Simulation summary

GGA-PBEsol run on ordered Sn0.25Ge0.75O2 (space group P2/m, #10), Ga atom occupying a Sn lattice site, 1 in 4 finished: substitution energy E_sub = 0.74 eV
HSE12s run on V5B2P (space group I4/mcm, #140), neutral H at an interstitial site, 32-atom cell finished: average DOS within approximately ±0.4 eV of the Fermi level = 0.258 states/eV per atom
GGA-PBEsol run on Ti2TaNb8 (space group C2/m), (001) surface, 12.3 Å film finished: vacuum work function = 3.77 eV
DFT-LDA run on CoC4N2H4Cl2, neutral C-on-Cl antisite in a sheet, 26-atom cell finished: net spin magnetisation per cell = 3 μB, maximum atom-resolved spin moment = 1.421 μB
DFT-LDA run on Ag8In3 (space group C2/m), (110) surface, 3.7 Å film finished: vacuum work function = 4.46 eV
GGA-PBEsol run on stannite-type CuMn2InSe4, neutral native Mn interstitial, 32-atom cell, from the pure elements finished: formation enthalpy = 1.61 eV
GGA-PBEsol run on Mn3Fe6Si2Ge (space group Immm, #71) finished: K0 = 257 GPa
DFT-LDA run on PbBiO2F (space group P21/m) (remark: doubtful: it includes the strain energy of another functional's geometry) finished: formation energy per atom = -1.59 eV/atom
r²SCAN+D3(BJ) run on NiSe2 (space group P-3m1, #164), ultrathin sheet, 5 layers finished: average DOS within approximately ±0.2 eV of the Fermi level = 0.418 states/eV per atom
rVV10 run on MgC5P2H16O9Cl2 (space group P-1, #2), neutral vacancy on the C sublattice (site 4 of 5), 70-atom cell, from the pure elements finished: formation enthalpy = -0.31 eV
r²SCAN+D3(BJ) run on Cd2HgS2Se (space group Imm2, #44) finished: calculated bandgap = 0.68 eV
HSE run on K2NiF4-type Ba2SnO4, S atom occupying an O lattice site (next to 2 Sn), 1 in 20 finished: calculated maximum gap around the Fermi energy = 3.908 eV, calculated HOMO-LUMO gap = 3.908 eV
SOGGA run on Hf3Zr2C2N3 (space group I4mm, #107) (remark: doubtful: it includes the strain energy of another functional's geometry) finished: formation energy per atom = -1.62 eV/atom
HSE run on Ca8As5S (space group I-4), Sb substituting for As (site 2 of 2), 1 in 10 (remark: doubtful: this method may have relaxed the cell to another structure than the given one) finished: substitution energy E_sub = -0.01 eV
r²SCAN+D3(BJ) run on Sb6STe8 (space group Cm) finished: calculated minimum direct band gap = 0.486 eV
SOGGA run on InGa2AlP4 (space group I-4, #82), Si atom occupying a P lattice site, 1 in 16 (remark: doubtful) finished: substitution energy E_sub = 1.81 eV
GGA-PBEsol run on double perovskite Ca2FeOsO6 (space group P21/c), (010) surface, 5.5 Å film (remark: doubtful) finished: maximum atom-resolved spin moment = 3.033 μB
r²SCAN+SOC run on Ti3Mo2 (0001) (space group R-3m, #166), 18.3 Å film finished: surface formation energy = 2.45 J/m^2
GGA-PBEsol run on Ca2N2I (space group C2/c, #15) finished: average DOS within approximately ±0.2 eV of the Fermi level = 0.407 states/eV per atom
GGA-PBEsol run on Ba2Bi2S5 (space group C2/m, #12), neutral H at an interstitial site, 36-atom cell, from the pure elements finished: formation enthalpy = 0.94 eV
r²SCAN run on MnFe4 (space group Fmmm) finished: average DOS within approximately ±0.2 eV of the Fermi level = 0.794 states/eV per atom, spin polarisation near the Fermi level = -65.72 %, maximum atom-resolved spin moment = 3.541 μB
SevenNet-l3i5 (machine-learned potential) run on CsVSe2 (0 0 1) (space group C2/c, #15), 10.6 Å film finished: surface formation energy = 0.37 J/m^2
HSE03+SOC run on LiCNS (space group Pnma, #62), Se atom occupying a S lattice site, 1 in 16 finished: calculated maximum gap around the Fermi energy = 4.453 eV, calculated HOMO-LUMO gap = 4.453 eV
DFT-LDA run on FePd3Cu (1 0 0) (space group Cmcm, #63), 5.8 Å film finished: vacuum work function = 5.06 eV